Simulation summary

Ir4AgCu (Amm2); r2SCAN+SOC; mean density of states in a window of roughly ±0.4 eV centred on E_F: 1.101 states/eV per atom
La2Pt8P (Cm), neutral platinum vacancy defect (site 1 of 5), 33-atom cell; r2SCAN meta-GGA; mean density of states in a window of roughly ±0.4 eV centred on E_F: 0.432 states/eV per atom
Y3Pt8Cu (P1), neutral platinum vacancy defect (site 4 of 4), 36-atom cell; GGA-PBEsol; mean density of states in a window of roughly ±0.4 eV centred on E_F: 0.601 states/eV per atom
Pd7ZnAs2Te2 (I4/mmm); r2SCAN meta-GGA; mean density of states in a window of roughly ±0.4 eV centred on E_F: 0.387 states/eV per atom
Ca2FeWO6 (R3), niobium substituting for tungsten, 1 in 4; r2SCAN meta-GGA; mean density of states in a window of roughly ±0.4 eV centred on E_F: 0.147 states/eV per atom; spin polarization ratio near the Fermi energy: -99.91 %; total spin moment per cell: 17 Bohr magnetons; maximum site-projected spin moment: 3.775 Bohr magnetons
HfTaN2 (P-3m1), Zr substituting for Hf, 1 in 9; HSE06 hybrid DFT; mean density of states in a window of roughly ±0.4 eV centred on E_F: 0.334 states/eV per atom
Y2IrNi3Ga4 (C222), Cu substituting for Ni (4-fold site), 1 in 9; GGA-PBEsol; mean density of states in a window of roughly ±0.4 eV centred on E_F: 0.601 states/eV per atom
anti-ThCr2Si2-type La2BiO2, niobium substituting for bismuth, 1 in 5; r2SCAN+SOC; mean density of states in a window of roughly ±0.4 eV centred on E_F: 0.339 states/eV per atom
Pt3In2 (P6_3/mmc), aluminum substituting for indium (site 1 of 3), 1 in 16; mBEEF (remark: doubtful); mean density of states in a window of roughly ±0.4 eV centred on E_F: 0.211 states/eV per atom
Nb3C (Pmmn); HSE06 hybrid DFT; mean density of states in a window of roughly ±0.4 eV centred on E_F: 0.364 states/eV per atom
ScHf3Te8 (C2/m); DFT-LDA; mean density of states in a window of roughly ±0.4 eV centred on E_F: 0.299 states/eV per atom
TiMo3Si2C6 (P3m1), nitrogen substituting for carbon (site 5 of 6), 1 in 24; GAM (remark: doubtful: the cells may differ in a second way, such as a distortion that only some of them made, so their differences needn't come from the stated change); mean density of states in a window of roughly ±0.4 eV centred on E_F: 0.433 states/eV per atom
Cu5Sb (C2/m), lead substituting for antimony, 1 in 6; HSE06 hybrid DFT; mean density of states in a window of roughly ±0.4 eV centred on E_F: 0.198 states/eV per atom
AuAg12In2Sn (P4mm); r2SCAN meta-GGA; mean density of states in a window of roughly ±0.4 eV centred on E_F: 0.281 states/eV per atom
RuRhAlSi (F-43m), neutral Al vacancy, 32-atom cell; AM05; mean density of states in a window of roughly ±0.4 eV centred on E_F: 0.175 states/eV per atom
Pd3Ag (Cmmm), neutral N interstitial, 32-atom cell; v2-sregTM; mean density of states in a window of roughly ±0.4 eV centred on E_F: 0.934 states/eV per atom
Ti2Rh (I4/mmm), niobium substituting for titanium, 5.56% Nb; GGA-PBEsol; mean density of states in a window of roughly ±0.4 eV centred on E_F: 0.623 states/eV per atom
Y2Pt3ZnGa4 (P-4m2); GGA-PBEsol; mean density of states in a window of roughly ±0.4 eV centred on E_F: 0.507 states/eV per atom
PtAu3Ag4 (P-1), neutral silver vacancy defect (next to 6 Ag, 5 Au and 1 Pt), 32-atom cell; GGA-PBEsol; mean density of states in a window of roughly ±0.4 eV centred on E_F: 0.341 states/eV per atom
Ta5MoN6 (P-6); HISS; mean density of states in a window of roughly ±0.4 eV centred on E_F: 0.204 states/eV per atom
BaLa2Pt (R-3m); HSE12s; mean density of states in a window of roughly ±0.4 eV centred on E_F: 1.336 states/eV per atom
Os7Ru2As6 (R3); HSE06 hybrid DFT; mean density of states in a window of roughly ±0.4 eV centred on E_F: 0.533 states/eV per atom
Ca2IrSn8 (P4/mmm), neutral Sn vacancy (site 2 of 3), 33-atom cell; GGA-PBEsol; mean density of states in a window of roughly ±0.4 eV centred on E_F: 0.443 states/eV per atom
Nb2RhCo (P4/mmm), neutral niobium vacancy defect, 32-atom cell; r2SCAN meta-GGA; mean density of states in a window of roughly ±0.4 eV centred on E_F: 0.919 states/eV per atom